r²SCAN run on low-density a-InGaZnO4 (ρ = 5.53 g/cm³), Zn atom (bonded to 4 O and 1 H; to 4 O without the defect; 2.19 Å from the defect) at interstitial H (charge -1; as H on metal; nearest metals Zn at 1.7 Å, Ga at 1.8 Å, Zn at 2.2 Å, Ga at 2.9 Å and Ga at 3.1 Å) (remark: not checked against measurements; a learned potential made the glass; usually not the lowest form at this charge; without the cell's charged background, about 0.2 eV higher per unit of positive charge; with the core hole its sign may differ) finished: Zn 1s BE shift (initial state only) vs. mean Zn BE of the defect-free film = 0.11 eV, Zn 1s binding energy shift without final-state effects, relative to the same atom in the absence of the defect = -0.04 eV